DFT results

When an O atom (bonded to 1 In and 2 Ga; 2.82 Å from the defect) at an O vacancy holding one H (charge +1; as H on metal; the missing O was bonded to 2 In and 1 Ga; nearest metals Ga at 1.7 Å, In at 2.1 Å, In at 2.3 Å, Ga at 3.4 Å and Ga at 3.5 Å) in amorphous indium-gallium oxide (1:2 In:Ga) is calculated with r2SCAN (remark: such values missed their lab check; a learned potential made the glass), the nuclear quadrupole coupling constant C_Q of ¹⁷O is 5.26 MHz and the quadrupole asymmetry parameter η is 0.16.

We ran HSE06 on r2SCAN geometries on an O atom (bonded to 2 Ga and 1 Zn; 3.35 Å from the defect) at interstitial H (charge -1; as a hydroxyl; nearest metals Ga at 2.6 Å, In at 2.7 Å, In at 2.8 Å, In at 3.0 Å and In at 3.4 Å) in amorphous In-Ga-Zn-O (In:Ga:Zn = 3:2:1) (remark: such values missed their lab check; a learned potential made the glass; it may ionize in a larger cell; metals trap two of the electrons, and in HSE06 such forms are almost never as stable as charge +1) and found that its nuclear quadrupole coupling constant C_Q of ¹⁷O is 6.06 MHz.

We ran r2SCAN on an O atom (bonded to 3 Ga and 1 Zn; 3.50 Å from the defect) at interstitial H (charge +1; as a hydroxyl; nearest metals Zn at 2.5 Å, Ga at 2.5 Å, Ga at 2.6 Å, Zn at 2.6 Å and Ga at 2.7 Å) in amorphous In-Ga-Zn-O (In:Ga:Zn = 1:4:1) (remark: such values missed their lab check; a learned potential made the glass) and found that its nuclear quadrupole coupling constant C_Q of ¹⁷O is -3.33 MHz and its quadrupole asymmetry parameter η is 0.12.

When an O atom (bonded to 1 In and 3 Zn; 2.67 Å from the defect) at an O vacancy holding two H (charge 0; as two H on metals; the missing O was bonded to 3 In; nearest metals In at 1.9 Å, In at 2.3 Å, In at 2.4 Å, Zn at 3.2 Å and Zn at 3.3 Å) in amorphous indium-zinc oxide (1:1 In:Zn) is calculated with r2SCAN (remark: such values missed their lab check; a learned potential made the glass; includes a lasting rearrangement of the glass), the nuclear quadrupole coupling constant C_Q of ¹⁷O is 1.16 MHz and the quadrupole asymmetry parameter η is 0.40.

We ran r2SCAN on an O atom (bonded to 1 Ga and 2 Zn; 2.52 Å from the defect) at interstitial H (charge -1; as H on metal; nearest metals Ga at 1.6 Å, Zn at 2.2 Å, Ga at 2.5 Å, Zn at 2.9 Å and Zn at 3.0 Å) in amorphous gallium-zinc oxide (1:1 Ga:Zn) (remark: such values missed their lab check; a learned potential made the glass; usually not the lowest form at this charge) and found that its nuclear quadrupole coupling constant C_Q of ¹⁷O is -3.62 MHz and its quadrupole asymmetry parameter η is 0.85.

We ran HSE06 on r2SCAN geometries on an O atom (bonded to 1 In and 3 Zn at 1.93 to 2.21 Å) in amorphous indium-zinc oxide (1:2 In:Zn) (defect-free, melt-quenched sample 5) (remark: such values missed their lab check; a learned potential made the glass; the sign means little, as η is near 1) and found that its nuclear quadrupole coupling constant C_Q of ¹⁷O is 2.18 MHz.

We ran r2SCAN on an O atom (bonded to 2 In and 1 Zn at 1.94 to 2.17 Å) in amorphous In-Ga-Zn-O (In:Ga:Zn = 2:1:3) (defect-free, melt-quenched sample 4) (remark: such values missed their lab check; a learned potential made the glass) and found that its nuclear quadrupole coupling constant C_Q of ¹⁷O is 3.25 MHz and its quadrupole asymmetry parameter η is 0.77.

We ran HSE06 on r2SCAN geometries on an O atom (bonded to 3 In and 1 Zn; 3.60 Å from the defect) at an O vacancy (charge +2; the missing O was bonded to 2 In and 2 Ga; nearest metals Ga at 2.2 Å, In at 2.4 Å, In at 2.5 Å, Ga at 3.0 Å and Ga at 3.3 Å) in amorphous In-Ga-Zn-O (In:Ga:Zn = 2:3:1) (remark: such values missed their lab check; a learned potential made the glass) and found that its nuclear quadrupole coupling constant C_Q of ¹⁷O is 2.15 MHz.